Within r²SCAN, a Ga atom (with a share of the trapped electrons; neighbours O at 1.87, 1.89 and 1.99 Å; nearest metal Zn at 2.40 Å; 1.77 Å from the defect) at an O vacancy with one H 3.8 Å away (charge -1; as H on metal; the missing O was bonded to 2 Ga and 1 Zn; the metals nearest to the vacant site are Zn at 1.7 Å, Ga at 1.8 Å, Zn at 2.1 Å, Zn at 2.4 Å and Zn at 2.8 Å) in a-GaZnO (Ga:Zn = 1:2) (remark: a learned potential made the glass; metals trap two of the electrons, and in HSE06 such forms are almost never as stable as charge +1) is found to have an increase in s-electron count within the atomic sphere relative to the same atom without the defect of 0.14.

Within G0W0@ωB97X-D3(BJ)//ωB97X-D3(BJ), gaseous Zn(dmae)2 (name: bis(2-dimethylaminoethoxo)zinc) (remark: not checked against measurements) is found to have a binding energy of occupied level 2, counted from the highest, with levels of like energy grouped of 8.5 eV, a binding energy of occupied level 3, counted from the highest, with levels of like energy grouped of 9.0 eV, a binding energy of occupied level 4, counted from the highest, with levels of like energy grouped of 9.8 eV, a binding energy of occupied level 5, counted from the highest, with levels of like energy grouped of 10.3 eV, a binding energy of occupied level 6, counted from the highest, with levels of like energy grouped of 12.7 eV and a binding energy of occupied level 7, counted from the highest, with levels of like energy grouped of 12.7 eV.

Within r²SCAN, tetragonal SiO2 (P41212) (low cristobalite, [001] uniaxial tensile loading, transverse and shear stresses relaxed) (remark: past the first instability in r2SCAN) is found to have a volume strain ε_V in tension at ε = 45% of 27.7 %, a volume strain ε_V in tension at ε = 47.5% of 29.0 %, a volume strain ε_V in tension at ε = 50% of 30.4 % and a volume strain ε_V in tension at ε = 51.2% of 31.1 %.

a short-circuited metal-insulator-metal stack (metal: Pt(111), insulator: wurtzite Al0.67Sc0.33N(0001)) (8 cation planes, ordered alloy, rarer cation in zigzag chains, fcc Pt strained to fit, abrupt single-domain slab, top electrode terminated by an Ta plane in place of its first Pt plane, P pointing away from the top interface) was studied in spin-polarized r²SCAN+rVV10 on geometries relaxed without spin (remark: the same calculation in HSE06 missed its lab check; an electrode reconstructed), where its Schottky barrier for electrons Φ_Bn (P away from the contact) equals 0.81 eV, its electron barrier height for polarization directed toward the interface equals 2.28 eV, its hole injection barrier at the electrode from which the polarization points away equals 2.60 eV and its Φ_p (P pointing toward the interface) equals 1.13 eV.

Within G0W0@ωB97X-D3(BJ)//ωB97X-D3(BJ), gaseous Zr(tBu)(OMe)3 (name: (tert-butyl)trimethoxozirconium) (remark: not checked against measurements) is found to have a binding energy of occupied level 1, counted from the highest, with levels of like energy grouped of 7.8 eV, a binding energy of occupied level 2, counted from the highest, with levels of like energy grouped of 10.1 eV, a binding energy of occupied level 3, counted from the highest, with levels of like energy grouped of 10.5 eV, a binding energy of occupied level 4, counted from the highest, with levels of like energy grouped of 11.0 eV, a binding energy of occupied level 5, counted from the highest, with levels of like energy grouped of 11.3 eV and a binding energy of occupied level 6, counted from the highest, with levels of like energy grouped of 12.7 eV.

Within r²SCAN with HSE06 band edges, Re on Al's site in GaAl7N8 (Cm) (an ordered alloy, on the 4b site with 4 N neighbours at a mean 1.89 Å, with the pure elements as reservoirs) (remark: not checked against measurements) is found to have a ΔH_f (E_F = E_VBM + E_g/2) of 6.59 eV and an equilibrium charge state for a mid-gap Fermi level of 1 e.

Within HSE06 on r²SCAN geometries, P on Sb's site at the Sb core of the 90° Shockley partial in cubic GaSb (F-43m) (Burgers vector 1/6⟨112⟩, line along ⟨110⟩, glide plane (111), core structure: glide set, with the double-period reconstruction, one defect per 17.3 Å of line) (remark: the same calculation in r2SCAN missed its lab check in Si; an electronic state is unsure) is found to have a defect–dislocation interaction energy, attraction counted as positive, Fermi energy 0.1 eV above the valence band edge of 0.40 eV and a defect–dislocation interaction energy, attraction counted as positive, Fermi energy 0.58 eV above the valence band edge of 0.40 eV.

missing O atom near the interface of a HfO2 film on GaAs(110) (2.0 Å into the amorphous HfO2 from interface 1, the upper (110) face of GaAs against HfO2, at a site bonded to 3 Hf, Fermi level at the VBM of GaAs, against O2 molecules) was studied in r²SCAN (remark: one site in one model; a lower structure may be missing; not checked against measurements), where its formation energy, charge state +2 equals 6.15 eV.

An O atom (bonded to 2 In and 2 Ga; 3.52 Å from the defect) at an O vacancy holding two H (charge +2; as one H on metal and a hydroxyl; the missing O was bonded to 1 In and 2 Ga; nearest metals Ga at 1.9 Å, In at 2.2 Å, Ga at 2.5 Å, Ga at 2.8 Å and Ga at 3.6 Å) in a-InGaO (In:Ga = 1:2) was studied in r²SCAN (remark: such values missed their lab check; a learned potential made the glass), where its electric quadrupole coupling constant C_Q of the O-17 nucleus equals 1.59 MHz and its quadrupolar asymmetry equals 0.69.

a single Pd adatom at a B step (with a triangular microfacet) of Cu(111) was studied in RPBE (remark: the same calculation in r2SCAN+rVV10 missed its lab check on metal adatoms), where its step-foot adsorption energy, E_ads = E(slab+atom) − E(slab) − E(atom) equals -3.177 eV.

Ti at the Ir(111)‖3C-SiC(111) coincidence interface, SiC being Si-terminated (1 solute per 0.77 nm², 4:3 surface unit cell match, twist angle 30°, SiC strain 1.9% and 1.9%) was studied in RPBE (remark: the same calculation in r2SCAN missed its lab check; an idealized interface, with no sites tried inside the SiC; the conductor would break within itself first; includes a transfer of charge that parted faces wouldn't have), where its Δ(2γ_int) per solute atom in the Rice-Wang model, solute on the SiC fracture surface (negative = embrittling) equals 2.48 eV.

the reaction Rh(hfac)* → Rh* + hfac* on Rh(100) (hfac: hexafluoroacetylacetonate) was studied in harmonic transition-state theory on r²SCAN+rVV10//rev-vdW-DF2 (remark: the same calculation in rev-vdW-DF2 missed its lab check on barriers; a bond is so stretched that an adsorbate may be little more than its pieces), where its log10 of the forward rate constant in s⁻¹ at 200 °C equals 9.0, its log10 of the forward rate constant in s⁻¹ at 300 °C equals 9.6 and its log10 of the forward rate constant in s⁻¹ at 400 °C equals 10.0.

Within r²SCAN with a full core hole, an O atom (neighbours In at 2.10 Å (which has 5 O), In at 2.15 Å (6 O), In at 2.17 Å (6 O)) in a-InGaO (In:Ga = 3:1) (non-defective cell, melt-quench realization 7, spectrum broadened by 1 eV, photon energies calibrated using the experimental ZnO peak) (remark: such values missed their lab check; a learned potential made the glass) is found to have a X-ray absorption onset E_onset at the O K edge (0.25 Mb criterion) of 531.18 eV, an intensity-weighted mean energy of the O K-edge absorption (528–548 eV) of 538.10 eV, an O K-edge XAS peak position (1st of 4 peaks) of 532.7 eV, an energy of the 2nd of 4 maxima in the oxygen K-edge X-ray absorption spectrum of 536.2 eV, an E_peak (O K-edge absorption, peak 3 of 4) of 538.6 eV and an O K-edge XAS peak position (4th of 4 peaks) of 542.9 eV.

A C atom (bonded to 3 H and C; C-C 1.50 Å) of intact adsorbed acetylacetone (enol) on aminated monoclinic HfO2(001) slab with 3.8 NH2 and 3.8 OH per nm², both in bridge sites (surface coverage 0.95 nm⁻²) was studied in PBEsol ΔSCF on r²SCAN+rVV10 geometries (remark: its lab check passed, but had no case like this; the surface is metastable, as it has a lower form; at best metastable, as a reacted form is lower), where its C 1s core ionization energy (relative to the vacuum level of the surface with no adsorbate, calibrated using one experimental peak) equals 290.17 eV.

The reaction Zn(PEt3)2* + 2 Cl* → Zn vacancy + ZnCl2(PEt3)2(g) at a top Zn atom (originally bonded to 4 Cl) on δ-ZnCl2(100) (1.82 nm² cell) was studied in ωB97M-V//r²SCAN+rVV10 (remark: not checked against measurements), where its desorption energy of the etching product equals 2.44 eV.

An ordered monolayer of the sulfonic acid C18H38O3S (R-SO3H → RSO3* + H*, R = octadecyl, H* on a surface anion) on pristine (010) surface of β-Ga2O3 (coverage 2.91 molecules nm⁻², 2 per surface cell) was studied in r²SCAN+rVV10 on rev-vdW-DF2 geometries (remark: not checked against measurements; the uncoated surface has a lower, rebuilt form), where its ΔE_rxn per molecule (vs uncoated surface + gas, negative if favourable) equals -4.63 eV.

A Pd_Mg center in cubic MgO (Fm-3m) (neutral defect with 2 unpaired electrons, concentration 1 × 10²⁰ cm⁻³) was studied in r²SCAN + T-matrix and Boltzmann transport (remark: this method missed its lab check; leaves out scattering by the defect's spin or reorientation), where its κ_L (300 K, defect mass perturbation only) equals 44.0 W/(m·K) and its κ_L (300 K, defect IFC perturbation only) equals 48.9 W/(m·K).

A Mn_Al center in 2H-AlN (charge +2, spin 1, about C3v symmetry, nucleus: Mn with 4 N at 1.80 to 1.81 Å, part of the defect and with the most spin) was studied in HSE (remark: not checked against measurements), where its manganese-55 quadrupolar coupling constant equals 2.37 MHz and its η_EFG equals 0.00.

H in an interstitial position next to substitutional vanadium on the Si site in 4H-SiC (energetically preferred configuration in each charge state) was studied in DD-r²SCAN (remark: not checked against measurements), where its (+/0) CTL above the VBM equals 1.35 eV, its pressure coefficient of ε(+1/0) − E_V equals 5 meV/GPa and its d[E_C − ε(+1/0)]/dP equals -2 meV/GPa.

Within r²SCAN, an O_i center in hexagonal La2O3 (P-3m1) (total spin moment of 0 μB in the 0 charge state and 1 μB in the -1 charge state, with a metastable structure in the 0 charge state) (remark: one charge is never the lowest (negative U); one vibration describes it poorly; from an extrapolated curve; such values missed their lab check) is found to have a Huang–Rhys factor for lattice relaxation after the charge-state change -1 → 0, evaluated in charge state 0 of 35 and a Huang–Rhys factor for lattice relaxation after the charge-state change 0 → -1, evaluated in charge state -1 of 200.

gaseous GeCl3(hfac) (name: trichloro(hexafluoroacetylacetonato)germane) was studied in ωB97X-D3(BJ), where its ZPE equals 1.976 eV.

One impact of a neutral 15 eV Ar atom on bare GaN(10-10) (incident along the normal, aimed at a point 0.1 Å from the middle of the widest gap between the top atoms, on a line that passes 1.64 Å from N at the top and 1.73 Å from Ga 0.3 Å below the top, slab at 0 K) was studied in r²SCAN molecular dynamics (remark: one trajectory, not a mean), where its final E_k(remaining atoms) at t = 191 fs equals 6.11 eV, its potential energy change at the end of the simulation (191 fs) equals 4.34 eV and its energy dissipated by the damping representing the surrounding solid by the end of the 191 fs run equals 0.51 eV.

Within r²SCAN+rVV10, polar orthorhombic (Pca21) HfO2 with Al on 6.25% of the cation sites and Nb on 6.25% of the cation sites (coherent with the (001) plane of the polar phase at +2% biaxial strain, in its own most stable orientation, one SQS supercell (Hf28Al2Nb2O64)) (remark: not checked against measurements) is found to have a shortest edge length of the pseudo-cubic unit cell of 4.933 Å, a median of the three pseudocubic lattice parameters of 5.079 Å and a longest pseudocubic axis of 5.339 Å.

Within r²SCAN+rVV10, Bi/Ta co-substituted rutile TiO2 (1 Bi and 1 Ta per 16 f.u., each replacing one Ti) (most stable configuration found, cell and ions fully relaxed, P1 symmetry, ideal rutile axes (a ≤ b)) (remark: not checked against measurements; the rutile cell can't hold a distortion that may lower it) is found to have an a-axis lattice constant of 4.635 Å, a lattice constant b of 4.635 Å, a c lattice parameter of 3.004 Å, a V per formula unit of 32.27 Å³ and a largest deviation of α, β or γ from 90° of 0.5 deg.